First-principles data

low quartz (SiO$_2$), $\mathrm{Al_{Si}}$-$\mathrm{Cu_{i}}$, charge -1, spin 1/2, about C2 symmetry, nucleus: O with 1 Si at 1.60 Å, 1 Al at 1.75 Å and 1 Cu at 2.07 Å, 2.07 Å from the atom with the most spin, mean of 2 alike
functional: HSE
remark: this charge is never the stable one
isotropic hyperfine parameter a for ¹⁷O: -17.4 MHz
A$_{dip}$(¹⁷O) (A∥ = A$_{iso}$ + 2A_dip): -2.10 MHz
¹⁷O quadrupolar coupling constant C$_Q$: -3.65 MHz
EFG asymmetry parameter η: 0.85
integrated spin magnetization in the atom's Voronoi volume: 0.016 electrons
local s-channel spin population (PAW-sphere projection): 0.002 electrons

monoclinic HfO$_2$, $\mathrm{Mo_{Hf}}$, charge -2, spin 1, about C1 symmetry, nucleus: O with 3 Hf at 2.11 to 2.19 Å and 1 Mo at 2.36 Å, 2.36 Å from the atom with the most spin
functional: PBEsol on HSE06 geometries
remark: this charge is never the stable one
isotropic hyperfine parameter a for ¹⁷O: -5.92 MHz
A$_{dip}$(¹⁷O) (A∥ = A$_{iso}$ + 2A_dip): 1.12 MHz
¹⁷O quadrupolar coupling constant C$_Q$: -0.98 MHz
integrated spin magnetization in the atom's Voronoi volume: 0.047 electrons

alpha-Al$_2$O$_3$ (space group R$\bar{3}$c, no. 167), $\mathrm{Si_{Al}}$, charge 0, spin 1/2, about C3 symmetry, nucleus: O with 4 Al at 1.86 to 1.98 Å, 4.15 Å from the atom with the most spin, mean of 3 alike
functional: HSE
remark: this charge is never the stable one
isotropic hyperfine parameter a for ¹⁷O: -6.75 MHz
A$_{dip}$(¹⁷O) (A∥ = A$_{iso}$ + 2A_dip): -0.48 MHz
¹⁷O quadrupolar coupling constant C$_Q$: 2.35 MHz
EFG asymmetry parameter η: 0.40
integrated spin magnetization in the atom's Voronoi volume: 0.003 electrons
local s-channel spin population (PAW-sphere projection): 0.001 electrons

monoclinic ZrO$_2$ (space group P2$_1$/c, no. 14), $\mathrm{Fe_{Zr}}$, charge 0, spin 2, about C1 symmetry, nucleus: O with 1 Fe at 1.82 Å and 2 Zr at 2.15 to 2.20 Å, 1.82 Å from the atom with the most spin
functional: HSE
remark: the ground state is unsure
isotropic hyperfine parameter a for ¹⁷O: -6.28 MHz
A$_{dip}$(¹⁷O) (A∥ = A$_{iso}$ + 2A_dip): 4.25 MHz
¹⁷O quadrupolar coupling constant C$_Q$: -5.84 MHz
EFG asymmetry parameter η: 0.10
integrated spin magnetization in the atom's Voronoi volume: 0.062 electrons
local s-channel spin population (PAW-sphere projection): 0.003 electrons

β-Ga$_2$O$_3$ (space group C2/m, no. 12), $\mathrm{Ga_{i}}$, charge +2, spin 1/2, about Cs symmetry, nucleus: O with 3 Ga at 1.85 to 1.98 Å, 2.94 Å from the atom with the most spin, mean of 2 alike
functional: HSE
remark: this charge is never the stable one
isotropic hyperfine parameter a for ¹⁷O: -88.4 MHz
A$_{dip}$(¹⁷O) (A∥ = A$_{iso}$ + 2A_dip): -13.2 MHz
¹⁷O quadrupolar coupling constant C$_Q$: 5.90 MHz
EFG asymmetry parameter η: 0.29
integrated spin magnetization in the atom's Voronoi volume: 0.086 electrons
local s-channel spin population (PAW-sphere projection): 0.010 electrons

HfZrO$_4$ (space group Pc, no. 7), $\mathrm{La_{Zr}}$, polar orthorhombic phase, Hf and Zr in alternate (001) planes, charge +2, spin 3/2, about C1 symmetry, nucleus: O with 1 Hf at 2.09 Å, 1 O at 2.09 Å, 1 Zr at 2.14 Å and 1 La at 2.32 Å, 5.2 Å from the atom with the most spin
functional: PBEsol on HSE06 geometries
remark: a lower, rearranged state exists; the ground state is unsure; the defect's images may have set the spin's place
isotropic hyperfine parameter a for ¹⁷O: -12.5 MHz
A$_{dip}$(¹⁷O) (A∥ = A$_{iso}$ + 2A_dip): -23.2 MHz
¹⁷O quadrupolar coupling constant C$_Q$: -6.72 MHz
integrated spin magnetization in the atom's Voronoi volume: 0.442 electrons